Calculated properties

PBEsol predicts that L10 PtFe in P4/mmm, No. 123 (+0.8% biaxial strain in the (001) plane) (remark: not the ground state) has a calculated bandgap energy of 0.00 eV.